Simulation summary

Crystal & Symmetry & Case & Method & Remark & Surface energy γ [J/m2] \\
\hline
Mo$_2$W$_3$ & #12 & (100) face, 13.0 Å film & r2SCAN meta-GGA & doubtful: it includes the strain energy of another functional's geometry & 3.68 \\
AlInScN$_3$ & #156 & (11-20) face, 7.8 Å film & SevenNet-0+D3(BJ) (machine-learned potential) & - & 2.10 \\
AlSc$_3$N$_4$ & #12 & (010) face, 7.8 Å film & DFT (PBE) & - & 2.59 \\
TiVSi4 & P2/c & (001) surface, 8.1 Å film & DFT (PBEsol) & doubtful: it includes the strain energy of another functional's geometry & 2.57 \\
NaLaAg2Zn2 & Cm & (010) surface, 4.7 Å film & DFT (PBEsol) & - & 0.90 \\
Ge2SiC & R3m & (11-20) surface, 3.5 Å film & rSCAN & doubtful: it includes the strain energy of another functional's geometry & 0.76 \\
Au4Ag & Immm & (001) surface, 22.1 Å film & DFT (PBE) & - & 0.88 \\
orthorhombic PtSi & - & (001) face, 11.8 Å film & DFT (PBEsol) & - & 1.72 \\